Calculated properties

1. molybdenum monoarsenide (P-6m2): rSCAN density of states within about 0.2 eV of the Fermi energy 0.430 states/eV per atom, Fermi-surface average of vF 5.655 10⁵ m/s
2. Cr2NbC2 (R-3m), +0.75% [1-100] uniaxial strain: HISS (remark: doubtful: the cell isn't fully relaxed) average volume per atom 10 Å³ per atom
3. GaCo2Y3 (P4/mmm): PBEsol+SOC density of states within about 0.2 eV of the Fermi energy 0.546 states/eV per atom, largest local spin magnetic moment μ_spin 0.755 Bohr magnetons, highest atom-resolved orbital moment mL in absolute value 0.049 Bohr magnetons
4. TiCd2Sn (P4/mmm): HSE06 (remark: without LO-TO splitting) highest Γ-point phonon frequency 205 cm⁻¹